{"compound": "SnC5Si2", "space_group": "I-4", "method": "GFN1-xTB (tight binding)", "transverse speed of sound in a polycrystal [km/s]": 5.531, "elastic Debye temperature [K]": 847.1}
{"compound": "Sr2PdO4", "space_group": "Cmmm", "method": "GGA-PBEsol", "transverse speed of sound in a polycrystal [km/s]": 3.063, "elastic Debye temperature [K]": 399.6}
{"compound": "Au2SiSe3", "space_group": "Cc", "method": "GGA-PBEsol", "transverse speed of sound in a polycrystal [km/s]": 1.464, "elastic Debye temperature [K]": 170.4}
{"compound": "ordered Sc0.5In0.5N", "space_group": "Pmn21", "method": "GGA-PBEsol", "transverse speed of sound in a polycrystal [km/s]": 2.952, "elastic Debye temperature [K]": 402.8}
{"compound": "Zn3CuO4", "space_group": "Pm-3m", "method": "rVV10", "transverse speed of sound in a polycrystal [km/s]": 2.892, "elastic Debye temperature [K]": 447.2}
{"compound": "CrAg8", "space_group": "I4/mmm", "method": "GGA-PBEsol", "transverse speed of sound in a polycrystal [km/s]": 1.867, "elastic Debye temperature [K]": 245.7}
{"compound": "CaMg2Al2Se6", "space_group": "P1", "method": "GGA-PBEsol", "transverse speed of sound in a polycrystal [km/s]": 1.848, "elastic Debye temperature [K]": 204.4}
{"compound": "La3Y3Bi3TeSe2", "space_group": "Cm", "method": "PET-MAD-S 1.6 (machine-learned potential)", "transverse speed of sound in a polycrystal [km/s]": 2.079, "elastic Debye temperature [K]": 219.3}
{"compound": "NbWMo3", "space_group": "Cmcm", "method": "HSE06 hybrid DFT", "transverse speed of sound in a polycrystal [km/s]": 3.395, "elastic Debye temperature [K]": 448.4}
{"compound": "GaAl2As2Sb", "space_group": "Imm2", "method": "BEEF-vdW", "transverse speed of sound in a polycrystal [km/s]": 2.911, "elastic Debye temperature [K]": 324.9}
{"compound": "Ti4Pt4SiGe3", "space_group": "P-43m", "method": "r2SCAN meta-GGA", "transverse speed of sound in a polycrystal [km/s]": 2.680, "elastic Debye temperature [K]": 345.0}
{"compound": "Na3TaS2Se2", "space_group": "Fmm2", "method": "GGA-PBEsol", "transverse speed of sound in a polycrystal [km/s]": 1.460, "elastic Debye temperature [K]": 169.3}
{"compound": "HgZn5Se6", "space_group": "C222", "method": "GGA-PBEsol", "transverse speed of sound in a polycrystal [km/s]": 2.072, "elastic Debye temperature [K]": 241.8}
{"compound": "Li3SbSe3S", "space_group": "Cm", "method": "PET-OMat-S+D3(BJ) (machine-learned potential)", "transverse speed of sound in a polycrystal [km/s]": 1.774, "elastic Debye temperature [K]": 207.8}
{"compound": "La3Y3In2GaGe3", "space_group": "C2", "method": "MACE-MPA-0 (machine-learned potential)", "transverse speed of sound in a polycrystal [km/s]": 2.276, "elastic Debye temperature [K]": 251.0}
{"compound": "Co4Ni2Al3In3", "space_group": "I4/mmm", "method": "PET-OMat-S (machine-learned potential)", "transverse speed of sound in a polycrystal [km/s]": 2.103, "elastic Debye temperature [K]": 296.1}
{"compound": "Pd2FeAu", "space_group": "P4/mmm", "method": "GGA-PBEsol", "transverse speed of sound in a polycrystal [km/s]": 2.140, "elastic Debye temperature [K]": 294.0}
{"compound": "Cu2CdSiSTe2Se", "space_group": "Cm", "method": "PET-OMat-S (machine-learned potential)", "transverse speed of sound in a polycrystal [km/s]": 2.017, "elastic Debye temperature [K]": 230.7}
{"compound": "NbMo5W2", "space_group": "P-4m2", "method": "GGA-PBEsol", "transverse speed of sound in a polycrystal [km/s]": 2.890, "elastic Debye temperature [K]": 383.7}
{"compound": "Ta4Nb2Mo", "space_group": "Cmmm", "method": "HSE06 hybrid DFT", "transverse speed of sound in a polycrystal [km/s]": 2.053, "elastic Debye temperature [K]": 263.0}
{"compound": "Ba4AsSe2Br", "space_group": "P2/m", "method": "GGA-PBEsol", "transverse speed of sound in a polycrystal [km/s]": 2.005, "elastic Debye temperature [K]": 201.4}
{"compound": "Sc2Se2Te", "space_group": "Immm", "method": "GGA-PBEsol", "transverse speed of sound in a polycrystal [km/s]": 2.490, "elastic Debye temperature [K]": 277.9}
{"compound": "Ag2B2Te3Se", "space_group": "C2", "method": "GGA-PBEsol", "transverse speed of sound in a polycrystal [km/s]": 1.889, "elastic Debye temperature [K]": 225.1}
{"compound": "SnPb2O6", "space_group": "C2/m", "method": "GGA-PBEsol", "transverse speed of sound in a polycrystal [km/s]": 1.930, "elastic Debye temperature [K]": 267.0}
{"compound": "ordered Ge0.2Si0.8C", "space_group": "I-4m2", "method": "r2SCAN meta-GGA", "transverse speed of sound in a polycrystal [km/s]": 7.117, "elastic Debye temperature [K]": 1059}
{"compound": "Cs2TeF4Cl2", "space_group": "I4/mmm", "method": "GGA-PBEsol", "transverse speed of sound in a polycrystal [km/s]": 1.022, "elastic Debye temperature [K]": 109.9}
{"compound": "Cu2Hg2In2Te3S3", "space_group": "P1", "method": "GGA-PBEsol", "transverse speed of sound in a polycrystal [km/s]": 1.732, "elastic Debye temperature [K]": 194.4}
{"compound": "KGaGeSeS3", "space_group": "P1", "method": "GGA-PBEsol", "transverse speed of sound in a polycrystal [km/s]": 1.712, "elastic Debye temperature [K]": 189.6}
{"compound": "Sr2BaPbS4", "space_group": "P2/m", "method": "GGA-PBEsol", "transverse speed of sound in a polycrystal [km/s]": 2.484, "elastic Debye temperature [K]": 271.8}
{"compound": "Pt2AlGe", "space_group": "Pmc21", "method": "GGA-PBEsol", "transverse speed of sound in a polycrystal [km/s]": 2.165, "elastic Debye temperature [K]": 288.5}
{"compound": "K4Be4AsP3", "space_group": "Imm2", "method": "HSE12", "transverse speed of sound in a polycrystal [km/s]": 3.946, "elastic Debye temperature [K]": 468.4}
{"compound": "Ta3NbRu2", "space_group": "Amm2", "method": "MACE-MPA-0 (machine-learned potential)", "transverse speed of sound in a polycrystal [km/s]": 2.303, "elastic Debye temperature [K]": 302.9}